Relaxed structures from a DFT study of a free-standing (010) film of 6 cation layers cut from antipolar orthorhombic (Pbca) ZrO2; indexed on a 10.1 × 5.3 × 5.1 Å cell, bare

They can include metastable forms, forms that only their symmetry keeps from distorting, and reference structures, such as a clean host or a free molecule. Many lattices were held, and may come from another functional. Learned potentials proposed many of the starting structures, and made any amorphous part.

A film (48 O and 24 Zr atoms), relaxed in r2SCAN+rVV10:
72
Lattice="5.0853 0 0 0 10.0684 0 0 0 28.9" pbc="T T F"
O 2.614 2.645 7.008
O 5.047 4.871 6.997
O 5.011 7.679 7.008
O 2.578 9.904 6.996
Zr 3.826 3.773 8.05
Zr 3.8 8.807 8.05
Zr 1.777 1.253 8.139
Zr 0.763 6.288 8.139
O 0.194 2.528 8.941
O 2.347 7.562 8.941
O 2.375 5.017 8.956
O 0.165 10.051 8.956
O 2.765 0.016 9.586
O 2.713 2.521 9.626
O 4.861 5.05 9.587
O 4.913 7.556 9.625
Zr 4.176 1.253 10.493
Zr 1.255 3.766 10.482
Zr 3.451 6.287 10.493
Zr 1.286 8.801 10.483
O 0.792 0.532 11.452
O 4.705 3.015 11.504
O 1.75 5.566 11.452
O 2.921 8.049 11.504
O 2.138 3.04 12.235
O 0.403 8.074 12.236
O 3.334 0.562 12.271
O 4.293 5.597 12.272
Zr 1.596 1.268 13.246
Zr 3.807 3.778 13.23
Zr 0.946 6.303 13.246
Zr 3.82 8.813 13.231
O 0.155 0.011 14.243
O 0.18 2.548 14.196
O 2.386 5.045 14.243
O 2.362 7.582 14.197
O 2.698 0.011 14.657
O 2.722 2.548 14.703
O 4.929 5.045 14.657
O 4.905 7.582 14.703
Zr 4.139 1.268 15.654
Zr 1.265 3.778 15.669
Zr 3.489 6.302 15.654
Zr 1.277 8.812 15.669
O 0.792 0.562 16.628
O 1.751 5.596 16.628
O 4.681 3.04 16.664
O 2.946 8.074 16.664
O 3.335 0.531 17.448
O 2.163 3.015 17.396
O 4.292 5.565 17.448
O 0.379 8.049 17.396
Zr 1.634 1.252 18.407
Zr 3.799 3.765 18.418
Zr 0.909 6.287 18.407
Zr 3.829 8.8 18.417
O 0.223 0.015 19.314
O 0.171 2.52 19.274
O 2.319 5.05 19.313
O 2.371 7.555 19.274
O 4.919 5.016 19.944
O 2.709 10.05 19.944
O 2.738 2.527 19.959
O 4.89 7.561 19.958
Zr 4.321 1.252 20.761
Zr 3.307 6.286 20.76
Zr 1.284 3.772 20.85
Zr 1.259 8.806 20.85
O 0.073 2.643 21.892
O 2.508 4.868 21.903
O 2.469 7.677 21.892
O 0.037 9.903 21.904
